DFT results

Formula; Case; Functional; Remark; Net spin on the atom (in its Voronoi cell) [electrons]
diamond cubic elemental silicon; (Pt_Si + O_i) complex, charge -1, spin 1/2, about Cs symmetry, nucleus: Si with 4 Si at 2.33 to 2.37 Å, 3.99 Å from the atom with the most spin, mean of 2 alike; PBEsol on HSE06 geometries; "not a gapped ground state in this method; sensitive to the k-mesh"; 0.016
4H-carborundum; point defect O_C, 4H polytype, charge +1, spin 1/2, on the hexagonal site of C, about Cs symmetry, nucleus: Si with 4 C at 1.87 to 1.89 Å, 2.89 Å from the atom with the most spin; r2SCAN on HSE06 geometries; -; 0.026